DFT results

Task: estimate the r2SCAN ΔSCF on HSE06 geometries result for an Al atom (bonded to 4 O at 1.69 to 1.81 Å; 1.0 Å into the amorphous SiO2 from the SiO2/Al2O3 interface nearest the channel's lower face) in a stack of Al<sub>2</sub>O<sub>3</sub>-on-SiO<sub>2</sub> dielectric stack on the (001) surface of silicon (remark: atoms' shifts narrowly missed their lab check; one small model of the interface; the frozen core made Al's shifts 12% off in test molecules; includes this model's interface dipole).
Answer: core-level Al 2p binding-energy shift (relative to the mean line inside the amorphous Al2O3) -0.80 eV